Calculated properties

RPBE run on willemite-II silicon nitride (remark: doubtful) finished: effective mass of electrons = 0.83 m_e; vs observed: Si3N4 (amorphous): electron mass = 0.5 m_e (film, approximate value)
PBEsol run on Pb2LaNbO6 (Pmm2) finished: effective mass of electrons = 0.40 m_e
GLLB-SC run on ZnCd2WN4 (Pc), -1.5% biaxial strain in the (001) plane finished: effective mass of electrons = 0.70 m_e
MS2 run on Ga2AlBAs4 (Pm), uniaxial [100] strain of +1.5% finished: effective mass of electrons = 0.20 m_e
PBEsol run on titanium dioxide-II (remark: doubtful) finished: effective mass of electrons = 1.95 m_e; vs observed: TiO2 (anatase, I41/amd): electron mass = 1 m_e (smallest effective mass, slightly oxygen-deficient)
PBE run on CuAu-I AlInAs2, uniaxial [110] strain of -0.8% finished: effective mass of electrons = 0.06 m_e
BLYP run on In3GaBN5 (R3m) (remark: doubtful: the gap is so narrow that the bands may be inverted) finished: effective mass of electrons = 0.05 m_e
optB86b-vdW run on N-phase sodium niobate finished: effective mass of electrons = 1.04 m_e
PBEsol run on AlB3N4 (Pm), strained +1.8% in shear between [100] and [010] finished: effective mass of electrons = 0.62 m_e
PBE run on ZnPbSn2O6 (Cm) finished: effective mass of electrons = 0.44 m_e
PBE run on aluminum nitride (F-43m) finished: effective mass of electrons = 0.37 m_e
PBE run on AgAl5S8 (F-43m), at 12 GPa finished: effective mass of electrons = 0.28 m_e
r²SCAN run on Ge2Si3 (R3m), +2% biaxial strain in the (0001) plane (remark: doubtful) finished: effective mass of electrons = 0.32 m_e
WC run on ScCu3In2O6 (C2/m) finished: effective mass of electrons = 0.59 m_e
r²SCAN run on La2NiAlO6 (C2/m) finished: effective mass of electrons = 1.65 m_e
PBE run on YInSc4Al2N8 (Cm) finished: effective mass of electrons = 0.36 m_e